Simulation summary

* PdPt$_{2}$Se$_{6}$ in P-31m: DFT-PBEsol near-Fermi-level density of states (DOS, window half-width ≈ 0.2 eV) 0.289 states/eV per atom
* (10-10) ZnCaGe surface in P-62m, t$_{film}$ = 17.9 Å: BEEF-vdW near-Fermi-level density of states (DOS, window half-width ≈ 0.2 eV) 0.208 states/eV per atom
* (11-20) Al$_{3}$Pt$_{2}$ surface in P-3m1, t$_{film}$ = 8.4 Å: DFT-r2SCAN near-Fermi-level density of states (DOS, window half-width ≈ 0.2 eV) 0.259 states/eV per atom
* MoPt2-type Pt$_{2}$W: DFT (LDA) near-Fermi-level density of states (DOS, window half-width ≈ 0.2 eV) 0.560 states/eV per atom, mean Fermi velocity ⟨v$_{F}$⟩ 5.613 10⁵ m/s
* (11-20) Ti$_{2}$PBi surface in P6$_{3}$/mmc, t$_{film}$ = 5.4 Å: r2SCAN+SOC near-Fermi-level density of states (DOS, window half-width ≈ 0.2 eV) 0.428 states/eV per atom
* La3Cu in Pnma, (100) surface, 3.5 Å film: DFT-HSE06 near-Fermi-level density of states (DOS, window half-width ≈ 0.2 eV) 1.449 states/eV per atom
* (110) InAgZr$_{2}$ surface in P4/mmm, t$_{film}$ = 8.8 Å: HISS (remark: doubtful) near-Fermi-level density of states (DOS, window half-width ≈ 0.2 eV) 0.920 states/eV per atom
* YNbAsO in P4/nmm: DFT-r2SCAN near-Fermi-level density of states (DOS, window half-width ≈ 0.2 eV) 0.512 states/eV per atom
* (001) CoHfGe surface in Pnma, t$_{film}$ = 7.1 Å: DFT (LDA) near-Fermi-level density of states (DOS, window half-width ≈ 0.2 eV) 0.746 states/eV per atom
* Ni$_{5}$Ge in Cmmm: HISS (remark: doubtful: the cells may be in different spin or electronic states, so their differences needn't come from the stated change) near-Fermi-level density of states (DOS, window half-width ≈ 0.2 eV) 0.243 states/eV per atom, spin polarization P close to the Fermi level -0.30 %, maximum atom-resolved spin moment 0.890 μB
* AuAgBa$_{2}$As$_{2}$ in P-6m2: v2-sregTM near-Fermi-level density of states (DOS, window half-width ≈ 0.2 eV) 0.031 states/eV per atom
* (001) VNiO$_{4}$ surface in C2/m, t$_{film}$ = 12.0 Å: DFT-PBEsol near-Fermi-level density of states (DOS, window half-width ≈ 0.2 eV) 0.287 states/eV per atom, spin polarization P close to the Fermi level -7.85 %, maximum atom-resolved spin moment 0.846 μB
* IrLa$_{2}$ in P-3m1: DFT-HSE06 near-Fermi-level density of states (DOS, window half-width ≈ 0.2 eV) 0.623 states/eV per atom, mean Fermi velocity ⟨v$_{F}$⟩ 4.814 10⁵ m/s
* CuGePSe in R3m, (11-20) surface, 17.3 Å film: DFT (LDA) near-Fermi-level density of states (DOS, window half-width ≈ 0.2 eV) 0.193 states/eV per atom
* In$_{5}$Ag, (110) slab, about 9 Å thick, with cadmium in place of the outermost indium: DFT (LDA) (remark: doubtful) near-Fermi-level density of states (DOS, window half-width ≈ 0.2 eV) 0.380 states/eV per atom
* AuMg$_{2}$Ba, (001) slab, approximately 13 Å thick, indexed in the ordered unit cell, with Cd on the outermost Mg sites: DFT-PBEsol near-Fermi-level density of states (DOS, window half-width ≈ 0.2 eV) 0.634 states/eV per atom
* Ga$_{3}$PtBa, (100) slab, about 11 Å thick, with aluminum in place of the outermost gallium: HSE12s near-Fermi-level density of states (DOS, window half-width ≈ 0.2 eV) 0.540 states/eV per atom
* Ni$_{4}$PdFe in C2/m: DFT-HSE06 near-Fermi-level density of states (DOS, window half-width ≈ 0.2 eV) 0.269 states/eV per atom, spin polarization P close to the Fermi level -23.05 %, maximum atom-resolved spin moment 3.473 μB
* (11-20) AuHf$_{4}$GeN$_{2}$ surface in P-6m2, t$_{film}$ = 8.0 Å: r2SCAN+SOC near-Fermi-level density of states (DOS, window half-width ≈ 0.2 eV) 0.488 states/eV per atom
* Ba2SnGe in Amm2: PBEsol+D3(BJ) near-Fermi-level density of states (DOS, window half-width ≈ 0.2 eV) 0.390 states/eV per atom, mean Fermi velocity ⟨v$_{F}$⟩ 3.111 10⁵ m/s
* (100) In$_{2}$La$_{4}$O surface in I4/mmm, t$_{film}$ = 7.3 Å: DFT-PBEsol near-Fermi-level density of states (DOS, window half-width ≈ 0.2 eV) 1.369 states/eV per atom
* Ni$_{5}$GeAs$_{2}$, (001) slab, approximately 11 Å thick, indexed in the ordered unit cell, with P on the outermost As sites: OFR2 near-Fermi-level density of states (DOS, window half-width ≈ 0.2 eV) 0.607 states/eV per atom
* Al$_{3}$Cu$_{7}$ in C2/m: DFT-PBEsol near-Fermi-level density of states (DOS, window half-width ≈ 0.2 eV) 0.266 states/eV per atom, polycrystalline shear modulus in the Voigt-Reuss-Hill approximation 48.17 GPa, Hill-averaged Young's modulus 130.4 GPa, polycrystalline Poisson's ratio ν (Hill average) 0.353, v$_{L}$ (polycrystal) 5.439 km s⁻¹, polycrystalline transverse sound velocity 2.590 km s⁻¹
* ordered AgBr$_{0.5}$Cl$_{1.5}$ in Pm: rVV10 near-Fermi-level density of states (DOS, window half-width ≈ 0.2 eV) 0.759 states/eV per atom, polycrystalline shear modulus in the Voigt-Reuss-Hill approximation 8.12 GPa, Hill-averaged Young's modulus 22.03 GPa, polycrystalline Poisson's ratio ν (Hill average) 0.356
* Pt, (111) slab, approximately 9 Å thick: WC near-Fermi-level density of states (DOS, window half-width ≈ 0.2 eV) 1.868 states/eV per atom
* (100) CoTa$_{4}$Si surface in I422, t$_{film}$ = 9.2 Å: HISS+SOC near-Fermi-level density of states (DOS, window half-width ≈ 0.2 eV) 0.529 states/eV per atom
* Ti3Rh in Cmcm, (001) surface, 13.1 Å film: vdW-DF3-opt1 near-Fermi-level density of states (DOS, window half-width ≈ 0.2 eV) 1.226 states/eV per atom
* (10-11) SnFe$_{3}$Ge surface in R-3m, t$_{film}$ = 8.5 Å: DFT-PBEsol near-Fermi-level density of states (DOS, window half-width ≈ 0.2 eV) 0.790 states/eV per atom, spin polarization P close to the Fermi level -8.08 %, maximum atom-resolved spin moment 2.175 μB
* NbSiSb in P4/nmm, (101) surface, 13.3 Å film: DFT-HSE06 near-Fermi-level density of states (DOS, window half-width ≈ 0.2 eV) 0.441 states/eV per atom
* (100) CuBa$_{2}$N$_{2}$ surface in I4/mmm, t$_{film}$ = 4.0 Å: DFT-PBEsol near-Fermi-level density of states (DOS, window half-width ≈ 0.2 eV) 1.146 states/eV per atom
* (110) AlCuGe surface in F-43m, t$_{film}$ = 8.1 Å: DFT (LDA) near-Fermi-level density of states (DOS, window half-width ≈ 0.2 eV) 0.287 states/eV per atom
* (110) Pt$_{2}$YMg surface in P4/mmm, t$_{film}$ = 4.9 Å: BLYP near-Fermi-level density of states (DOS, window half-width ≈ 0.2 eV) 0.391 states/eV per atom